Computed values

[r2SCAN meta-GGA] melt-quenched amorphous InGaZnO₄ (quench rate 3 K/ps), O atom (bonded to 2 In and 2 Ga; 3.08 Å from the defect) at an O vacancy (charge 0; the missing O was bonded to 3 In; nearest metals In at 1.9 Å, In at 2.0 Å, In at 2.1 Å, Zn at 2.9 Å and Ga at 3.4 Å) (remark: such values missed their lab check; a learned potential made the glass): ¹⁷O NMR quadrupolar coupling parameter C_Q = -3.78 MHz, quadrupole asymmetry parameter η = 0.24
[RPBE ΔSCF on r²SCAN+rVV10 geometries] gaseous tris(dimethylamido)bismuth (Bi(NMe2)3), N atom (bonded to 2 C and Bi; one of 3 alike), isolated molecular species (remark: its lab check passed, but lacked some of these elements): N 1s binding energy (referenced to the vacuum level, calibrated to one measured line) = 402.95 eV, N 1s XPS peak shift in binding energy, referenced to N with 3 bonded H neighbours in NH₃ vapour = -2.57 eV
[r²SCAN+rVV10] one layer of pseudomorphic W on Ta(110) (remark: the added element's arrangement is assumed): electron work function = 4.83 eV
[optB88-vdW//rev-vdW-DF2] Hacac adsorbed on Cu(111), Hacac: acetylacetone (enol) (remark: the same calculation in rev-vdW-DF2 missed its lab check): adsorption energy, with more negative values meaning stronger binding = -0.73 eV, E_form (ref. CH₄(g), H₂O(g), H₂(g)) = 4.50 eV
[PBE0-D3(BJ) on r²SCAN+rVV10 geometries] phosphosilicate glass with one P to eight Si (modelled as Si32P4O74), one H2O molecule (remark: not checked against measurements; the glass is a bond-switching model): energy of solution at the energetically preferred site (w.r.t. the free gas, negative means bound, median of 5 model cells) = -0.52 eV
[HSE06 ΔSCF on r²SCAN+rVV10 geometries] (101) surface of α-cristobalite SiO₂ with a single-silanol density of 4.9 nm⁻², S atom (in C12H15HfS; bonded to H and Hf; accepting 2 H bonds from O) of the adsorbed product of the step O-Hf(MeCp)2(OMe)* + H2S → O-Hf(MeCp)2(SH)* + MeOH (earlier: Hf(MeCp)2Me(OMe) binds at O-H and loses Me as CH4), surface concentration Γ = 0.61 nm⁻² (remark: its lab check passed, but had no case like this; the product may have lower forms): S 2p3/2 core-level binding energy (CLBE, from the surface's pre-adsorption vacuum level, aligned to one measured peak) = 167.88 eV
[B2GP-PLYP-D3(BJ)//ωB97X-D3(BJ)] gaseous BiMe3, name: trimethylbismuth (remark: not checked against measurements): ionization energy without geometry relaxation = 8.35 eV
[r²SCAN + T-matrix and Boltzmann transport] carbon (Fd-3m, cubic), substitutional H impurity (H(C)), charge state +1, off-center H, free-carrier scattering neglected, defect concentration 1×10²⁰ cm⁻³ (remark: this method missed its lab check on dopants that give free carriers): lattice thermal conductivity at 300 K with a boundary scattering length of 20 nm = 60.2 W m⁻¹ K⁻¹, lattice thermal conductivity at 300 K with a boundary scattering length of 100 nm = 154 W m⁻¹ K⁻¹, lattice thermal conductivity at 300 K with a boundary scattering length of 1000 nm = 319 W m⁻¹ K⁻¹